crystal  space group  method  result
NaLiAl2O4  C2221  DFT-PBE  electron effective mass 0.46 m_e
1T-chromium ditelluride  -  DFT (LDA)  atomic volume 23 Å³/atom